| formula | space group | system | theory | result |
|---|---|---|---|---|
| Y₂ScSi₂ | No. 127 | - | DFT-r2SCAN | D_calc 4.15 g/cc; ΔE vs. competing phases -3 meV/atom; cohesive energy 5.15 eV/atom; DOS(E_F) 0.54 per eV per atom |
| K₂SbOF₅ | No. 104 | - | r²SCAN+rVV10 | shear modulus 8 GPa; E 20 GPa |
| (100)-oriented Cu₁₁Au₇Si₂ surface | No. 12 | slab: large | BEEF-vdW, on RPBE's structures | ΔE_ads of H* (DFT, BEEF-vdW) 0.31 eV; ΔE_ads of O* (DFT, BEEF-vdW) 1.92 eV; E_ads(H) − E_ads(O) (BEEF-vdW) -1.61 eV |
| Cu₂MgSnTe₄ | No. 121 | - | r²SCAN+rVV10 | bulk modulus B_0 50 GPa |